Within r²SCAN+rVV10, C8H7Cl4N2O2 (P21/m) (at 4.5 GPa) is found to have a density of states within about 0.4 eV of the Fermi level of 0.034 states/eV per atom.
MnFe8Co3Pd4 (P4mm, #99) was studied in PBEsol+SOC, where its density of states within about 0.4 eV of the Fermi level equals 0.981 states/eV per atom, its largest spin moment on one atom equals 2.898 μB and its largest orbital moment on one atom, in size equals 0.078 μB.
Within r2SCAN, WNi3 (P21/m) (on the lattice of TaNi3) is found to have a density of states within about 0.4 eV of the Fermi level of 0.688 states/eV per atom.
GaBi5 (C2/c, #15) (at 6 gigapascals) was studied in TASK, where its density of states within about 0.4 eV of the Fermi level equals 0.450 states/eV per atom.
Nb11W (Immm, #71) (at 10 gigapascals) was studied in r2SCAN, where its density of states within about 0.4 eV of the Fermi level equals 1.218 states/eV per atom.
Within PBEsol, Ga7AlN2Sb6 (R3m) is found to have a density of states within about 0.4 eV of the Fermi level of 0.143 states/eV per atom.
Within r2SCAN, NbSi7C8 (P3m1, #156) is found to have a density of states within about 0.4 eV of the Fermi level of 0.116 states/eV per atom.
ordered ZrS1.25Se0.5Te0.25 (P3m1, #156) was studied in GFN1-xTB (tight binding) (remark: doubtful: it relaxed to a cell whose proportions differ from the given one's by over 8%), where its density of states within about 0.4 eV of the Fermi level equals 0.882 states/eV per atom.
CoCu6Al (P4/mmm) was studied in SOGGA, where its density of states within about 0.4 eV of the Fermi level equals 0.517 states/eV per atom and its largest spin moment on one atom equals 1.230 μB.
Y3Li4Ge4 (Immm, #71) (in the Y3Cu4Ge4 lattice) was studied in r²SCAN+rVV10, where its density of states within about 0.4 eV of the Fermi level equals 0.213 states/eV per atom.
WMo2Al8 (C2/m, #12) was studied in r2SCAN, where its density of states within about 0.4 eV of the Fermi level equals 0.167 states/eV per atom.
Within r2SCAN, PuPd2Si2 (I4/mmm) (+0.8% biaxial strain in the (110) plane) is found to have a density of states within about 0.4 eV of the Fermi level of 0.959 states/eV per atom and a largest spin moment on one atom of 5.005 μB.
Within r2SCAN, TiSn3S4Te4 (C2, #5) (under biaxial strain of +0.75% in the (100) plane) is found to have a density of states within about 0.4 eV of the Fermi level of 0.345 states/eV per atom, an energy relative to the unstrained cell of 0.296 meV/atom and a mean in-plane stress, positive in tension of 0.259 GPa.
Within rev-vdW-DF2, Sb4S3 (R-3m) is found to have a density of states within about 0.4 eV of the Fermi level of 0.132 states/eV per atom.
Within HSE06, HfNbSe3Te (Pm, #6) is found to have a density of states within about 0.4 eV of the Fermi level of 0.399 states/eV per atom.
Within r2SCAN, SnHg2Cd3Se6 (C2) (on the lattice of SnHg2Zn3Se6) is found to have a density of states within about 0.4 eV of the Fermi level of 0.134 states/eV per atom.